Simulation summary

[r2SCAN] Al₃ZrHf₅ (space group P6₃/mcm, no. 193): mean net atomic charge of Hf from Bader analysis = 0.51 e, mean net atomic charge of Zr from Bader analysis = 0.72 e, mean net atomic charge of Al from Bader analysis = -1.09 e
[r2SCAN+rVV10] Cs2Ce2HfSe6 (space group C2/m): mean net atomic charge of Cs from Bader analysis = 0.80 e, mean net atomic charge of Ce from Bader analysis = 1.80 e, mean net atomic charge of Hf from Bader analysis = 2.14 e, mean net atomic charge of Se from Bader analysis = -1.22 e